Calculated properties

According to r2SCAN+U, cobalt carbonate (Pnma) has a mean on site force constant (Co) of 163 N/m, a mean on site force constant (C) of 890 N/m and a mean on site force constant (O) of 405 N/m.
According to r2SCAN+rVV10, Ca2AuBi (Fm-3m) has a mean on site force constant (Ca) of 57 N/m, a mean on site force constant (Au) of 13 N/m and a mean on site force constant (Bi) of 76 N/m.
At the r2SCAN+U level, GaCrO$_{3}$ (C2/c) shows a mean on site force constant (Ga) of 361 N/m, a mean on site force constant (Cr) of 373 N/m and a mean on site force constant (O) of 265 N/m.
According to r2SCAN+rVV10, Sr$_{5}$CaSe$_{6}$ (C2/m) has a mean on site force constant (Sr) of 81 N/m, a mean on site force constant (Ca) of 63 N/m and a mean on site force constant (Se) of 77 N/m.
According to r2SCAN+U, CrV$_{2}$MoO$_{6}$ (R3) has a mean on site force constant (Cr) of 334 N/m, a mean on site force constant (V) of 277 N/m, a mean on site force constant (Mo) of 356 N/m and a mean on site force constant (O) of 215 N/m.
At the r²SCAN level, zirconium selenite (P2$_{1}$/c) shows a mean on site force constant (Zr) of 346 N/m, a mean on site force constant (Se) of 557 N/m and a mean on site force constant (O) of 235 N/m.
According to r²SCAN, HfNi$_{4}$P$_{2}$ (P4$_{2}$/mnm) has a mean on site force constant (Hf) of 135 N/m, a mean on site force constant (Ni) of 162 N/m and a mean on site force constant (P) of 215 N/m.
According to r²SCAN, Ba2Ag2SeSF2 (P4mm) has a mean on site force constant (Ag) of 34 N/m, a mean on site force constant (Ba) of 93 N/m, a mean on site force constant (Se) of 78 N/m, a mean on site force constant (S) of 68 N/m and a mean on site force constant (F) of 60 N/m.
At the r2SCAN+U level, YVF$_{7}$ (P2$_{1}$/c) shows a mean on site force constant (Y) of 252 N/m, a mean on site force constant (V) of 551 N/m and a mean on site force constant (F) of 132 N/m.
At the r²SCAN level, InAl3As4 (P-43m) shows a mean on site force constant (In) of 148 N/m, a mean on site force constant (Al) of 152 N/m and a mean on site force constant (As) of 169 N/m.
At the r²SCAN level, perovskite potassium zinc fluoride shows a mean on site force constant (K) of 41 N/m, a mean on site force constant (Zn) of 185 N/m and a mean on site force constant (F) of 88 N/m.
According to r²SCAN, Ba2LaRuO6 (barium lanthanum ruthenium oxide) (C2/m) has a mean on site force constant (Ba) of 76 N/m, a mean on site force constant (La) of 222 N/m, a mean on site force constant (Ru) of 528 N/m and a mean on site force constant (O) of 147 N/m.
According to r2SCAN+rVV10, Zn(NH$_{3}$)CO$_{3}$ (Pna2$_{1}$) has a mean on site force constant (Zn) of 198 N/m, a mean on site force constant (C) of 909 N/m, a mean on site force constant (O) of 411 N/m, a mean on site force constant (N) of 832 N/m and a mean on site force constant (H) of 269 N/m.
According to r2SCAN+U, Ni$_{3}$CoF$_{8}$ (C222) has a mean on site force constant (Ni) of 227 N/m, a mean on site force constant (Co) of 227 N/m and a mean on site force constant (F) of 123 N/m.
At the r2SCAN+U level, MoO2Te (P-1) shows a mean on site force constant (Mo) of 286 N/m, a mean on site force constant (O) of 160 N/m and a mean on site force constant (Te) of 86 N/m.
At the r2SCAN+U+rVV10 level, InCrF$_{4}$ (C2/m) shows a mean on site force constant (In) of 45 N/m, a mean on site force constant (Cr) of 457 N/m and a mean on site force constant (F) of 132 N/m.